HSE06 on r²SCAN geometries run on amorphous phase of In-Ga-Zn-O with 2:1:1 cation stoichiometry, H atom (neighbours In at 1.85 Å (which has 4 O), In at 2.09 Å (5 O); nearest O at 2.94 and 2.97 Å) at an O vacancy holding two H (charge 0; as two H on metals; the missing O was bonded to 4 In; nearest metals In at 1.9 Å, In at 2.4 Å, In at 2.6 Å, In at 3.5 Å and In at 3.6 Å) (remark: such values missed their lab check, which had only other elements; a learned potential made the glass; includes a lasting rearrangement of the glass) finished: ²H quadrupolar coupling constant (C_Q) = 0.054 MHz, quadrupolar asymmetry parameter η_Q = 0.15
r²SCAN run on amorphous phase of In-Ga-Zn-O with 3:1:2 cation stoichiometry, H atom (neighbours Zn at 1.66 Å (which has 3 O), In at 2.02 Å (4 O); nearest O at 2.58 and 2.76 Å) at an O vacancy holding one H (charge +1; as H on metal; the missing O was bonded to 3 In and 1 Zn; nearest metals Zn at 1.8 Å, In at 2.1 Å, In at 2.5 Å, In at 2.6 Å and Zn at 3.6 Å) (remark: such values missed their lab check, which had only other elements; a learned potential made the glass) finished: ²H quadrupolar coupling constant (C_Q) = 0.057 MHz, quadrupolar asymmetry parameter η_Q = 0.17